r2SCAN predicts that a (100)-oriented surface of Sc2NbSi2 in P4/mbm, no. 127 (d_slab = 13.7 Å) has a density of states within about 0.2 eV of the Fermi level of 0.929 states/eV per atom.
HSE06 predicts that the (110) surface of K3BAs2 in C2/c (19.0 Å film) has a calculated band gap of 1.80 eV.
HSE03 gives a (10-10)-oriented surface of Mg2FeGa3 in P63/mmc, no. 194 (d_slab = 13.5 Å) (remark: doubtful) a work function of 3.75 eV.
r2SCAN-L gives orthorhombic perovskite BiInO3 in Pna21, no. 33 a median energy of the optical transitions of 6.013 eV.
HISS predicts that Sb substituting for Ir in RhIr2Te6 in C2/m (1 in 12) has a density of states within about 0.4 eV of the Fermi level of 0.234 states/eV per atom.
HLE17 predicts that Al8N4AsP3 in Cm, no. 8 has a calculated band gap of 0.58 eV.
LDA gives a (100)-oriented surface of AgZnAsO4 in I-4, no. 82 (d_slab = 5.0 Å) a calculated smallest direct gap of 2.270 eV.
PBEsol predicts that a molybdenum-on-tantalum substitution (next to 3 Ge, 5 Si, 2 Ta and 2 Ti) in Ta2Ti6Si5Ge3 in Pm, no. 6 (1 in every 4 substituted) has a density of states within about 0.4 eV of the Fermi level of 0.615 states/eV per atom.
PBEsol gives Hf2TiGe2 in P4/mbm, no. 127 an energy of formation of -0.76 eV/atom.
PBEsol predicts that a (110)-oriented surface of IrPt8 in I4/mmm, no. 139 (d_slab = 5.9 Å) has a density of states within about 0.2 eV of the Fermi level of 1.665 states/eV per atom.
r2SCAN+rVV10 predicts that a bismuth-on-mercury substitution (next to 1 S and 3 Se) in CdHg3S3Se in R3m, no. 160 (1 in every 12 substituted) has a calculated gap between filled and empty levels of 0.000 eV.
r2SCAN gives Co4Ni2Al9 in R3 a density of 4.932 g/cm³, a mean distance to the nearest neighbour of 2.406 Å, a lattice constant a of 6.907 Å, a lattice constant c of 14.57 Å, a mean distance from Co to its 11 nearest neighbours of 2.515 Å and a mean distance from Ni to its 11 nearest neighbours of 2.529 Å.